Relaxed structures from a DFT study of the aqueous cleavage of the Ge-Ge bond of Ge(OGeH3)2(GeH3)-GeH3 (a cluster model of germanium under its native oxide) by water; 3 further explicit waters

They can include metastable forms and fragments. Learned potentials proposed many of the starting structures.

The reactants' complex (5 Ge, 20 H and 6 O atoms, singlet), relaxed in B3LYP-D4 in a continuum of water:
31
pbc="F F F"
Ge 1.289 2.412 0.844
O 0.312 1.127 -0.016
Ge 0.877 -0.502 -0.628
Ge 3.188 -0.357 -1.442
O 0.809 -1.57 0.845
Ge 1.9 -1.546 2.306
Ge -0.886 -1.335 -2.1
O -1.759 -2.126 1.518
O -3.806 1.362 -0.604
O -1.443 2.364 -1.829
O -2.074 0.647 1.373
H 0.233 3.251 1.574
H 2.254 1.702 1.803
H 2.034 3.211 -0.238
H 3.159 0.104 -2.911
H 3.832 -1.752 -1.352
H 4.001 0.647 -0.605
H 3.282 -1.064 1.84
H 1.915 -2.999 2.802
H 1.268 -0.591 3.332
H -0.699 -2.857 -2.257
H -0.758 -0.664 -3.478
H -2.273 -1.045 -1.503
H -0.811 -2.008 1.25
H -2.184 -2.539 0.752
H -4.031 0.553 -1.088
H -3.234 1.052 0.146
H -0.8 1.936 -1.223
H -2.313 2.065 -1.487
H -2.055 -0.333 1.464
H -1.227 0.853 0.914

The products' complex (5 Ge, 20 H and 6 O atoms, singlet), relaxed in B3LYP-D4 in a continuum of water:
31
pbc="F F F"
Ge 2.044 0.506 -1.277
O 0.795 0.21 0.02
Ge -0.82 -0.573 -0.171
Ge -0.774 -2.853 -1.03
O -1.753 0.591 -1.192
Ge -1.83 0.647 -3.015
Ge 2.451 -2.178 1.846
O -1.405 2.024 2.496
O -1.579 -0.5 1.442
O -1.931 3.051 -0.025
O 1.327 1.571 2.307
H 3.168 1.243 -0.539
H 2.486 -0.861 -1.819
H 1.385 1.369 -2.366
H 0.448 -3.001 -1.945
H -0.685 -3.81 0.167
H -2.073 -3.082 -1.818
H -1.334 2.045 -3.41
H -3.306 0.426 -3.382
H -0.922 -0.473 -3.545
H 3.197 -3.255 2.661
H 3.357 -0.946 1.694
H 2.109 -2.743 0.459
H -1.603 2.492 1.65
H -0.421 1.975 2.53
H 1.161 -1.79 2.585
H 1.64 0.931 2.963
H -2.84 3.367 -0.138
H -1.905 2.173 -0.483
H -1.555 0.408 1.845
H 1.167 1.035 1.49

An intermediate (5 Ge, 20 H and 6 O atoms, singlet), relaxed in B3LYP-D4 in a continuum of water:
31
pbc="F F F"
Ge -1.422 0.252 -2.8
O -0.297 0.305 -1.41
Ge -0.42 -0.743 0.309
Ge -1.05 -2.942 -0.557
O 1.462 -0.582 0.288
Ge 2.398 -0.799 -1.269
Ge -2.081 0.886 1.093
O 1.889 1.586 1.389
O -0.199 -1.336 2.199
O 0.592 0.849 3.494
O 0.632 2.65 -0.617
H -0.717 -0.456 -3.977
H -1.766 1.709 -3.177
H -2.7 -0.519 -2.407
H -2.439 -3.341 -0.012
H -0.029 -3.99 -0.059
H -1.1 -3.004 -2.097
H 3.747 -1.365 -0.781
H 2.599 0.561 -1.95
H 1.654 -1.815 -2.144
H -2.823 0.412 2.365
H -1.449 2.257 1.41
H -3.135 1.11 -0.014
H 1.34 1.477 2.242
H 1.382 2.15 0.706
H 0.514 -1.989 2.269
H 1.285 2.953 -1.265
H -0.207 1.335 3.749
H 0.263 -0.008 3.074
H 0.27 1.782 -0.988
H 1.806 0.614 0.938

An intermediate (5 Ge, 20 H and 6 O atoms, singlet), relaxed in B3LYP-D4 in a continuum of water:
31
pbc="F F F"
Ge 1.272 1.606 -1.814
O 0.382 0.194 -1.061
Ge -0.886 0.364 0.214
Ge -3.104 0.803 -0.694
O -0.211 1.579 1.352
Ge -0.648 3.347 1.524
Ge -1.285 -3.688 -0.829
O 1.992 -1.978 -0.867
O -0.733 -1.142 1.212
O 2.336 0.891 1.973
O 1.76 -1.584 1.647
H 2.537 1.84 -0.973
H 1.594 1.136 -3.238
H 0.323 2.812 -1.779
H -4.026 1.198 0.468
H -2.972 1.94 -1.715
H -3.569 -0.497 -1.363
H -1.015 3.534 3.003
H 0.616 4.122 1.128
H -1.829 3.616 0.58
H -1.936 -3.465 -2.273
H -1.726 -5.221 -0.715
H 0.175 -4.031 -1.417
H 1.386 -1.208 -1.038
H 1.446 -2.762 -1.074
H -1.024 -1.949 0.679
H 0.741 -1.467 1.595
H 2.895 1.218 1.251
H 1.425 1.23 1.763
H 2.098 -0.621 1.795
H 1.984 -1.818 0.666

A reactant or product on its own (4 Ge, 10 H and 3 O atoms, singlet), relaxed in B3LYP-D4 in a continuum of water:
17
pbc="F F F"
O -2.681 -0.878 0.834
Ge -1.084 -0.171 0.376
Ge -1.125 2.175 -0.295
O -0.18 -0.492 1.886
Ge 1.626 -0.643 2.046
O -0.44 -1.297 -0.863
Ge 0.883 -1.032 -2.081
H -3.386 -0.606 0.226
H -1.71 2.267 -1.712
H -2.007 2.935 0.708
H 0.314 2.709 -0.263
H 2.002 -2.1 1.729
H 2.273 0.337 1.051
H 1.914 -0.272 3.507
H 0.42 -1.784 -3.338
H 1.013 0.482 -2.321
H 2.17 -1.63 -1.489
